formula	space group	system	theory	remark	surface energy γ [J/m²]
FeGaMgO4	P4122, no. 91	(110) face	r2SCAN	may be polar	1.68
GaMgPd6	Cmmm, no. 65	(110) face	r2SCAN	perhaps lowered by a distortion	1.54
N8Y5Zr3	R-3m, no. 166	(01-12) face	r2SCAN	-	1.32
AsIn3Se3	Cm, no. 8	(310) face	r²SCAN+rVV10	-	0.58
BeMo2	I4/mcm, no. 140	(001) face	r2SCAN	-	3.26
LaMn4Si4Y	P4/mmm, no. 123	(001) face	r2SCAN	-	1.49
trirutile CoO6Sb2	-	(101) face	r2SCAN	-	1.48
MoNi8	I4/mmm, no. 139	(411) face, NSP calculation	PBEsol	-	2.73
Hf3Zr2Si4	P21/c	(110) surface	r2SCAN	-	2.10
Cs2Te3	Cmc21, no. 36	(101) face	r²SCAN+rVV10	-	0.28
spinel MgSc2Se4	-	(111) face	r²SCAN+rVV10	-	0.83
As4Ba3Cu4	C2/m, no. 12	(311) face	r2SCAN	perhaps lowered by a distortion	0.63
Ba8In8O19	Cm, no. 8	(13-1) face	r2SCAN	may be polar	0.99
perovskite HfS3Sr	-	(001) face	r²SCAN+rVV10	-	0.83
Be2Sn2As3P	C2	(30-1) surface	r²SCAN+rVV10	-	1.05
Ga3Ru4Sc	Pmmm, no. 47	(112) face	r2SCAN	-	1.91
Bi2Cs5	Ibam, no. 72	(101) face	r2SCAN	perhaps lowered by a distortion	0.14
quartz-type BO4P	-	(11-24) face	r2SCAN	-	1.04
O6Si2Ti	C2, no. 5	(001) face	r2SCAN	-	0.58
Y12Ni6Cd	Im-3	(321) surface	r2SCAN	-	1.17
Ag2SiTe4Zn	I-4, no. 82	(001) face	r2SCAN	may be polar	0.42
CuInMg2Se4	Cm, no. 8	(11-1) face	r²SCAN+rVV10	-	0.54
Nb4RuTa4	I4/mmm, no. 139	(110) face	r²SCAN+rVV10	-	2.79
Nd2PbSe8Si2	Cc, no. 9	(010) face	r²SCAN+rVV10	-	0.43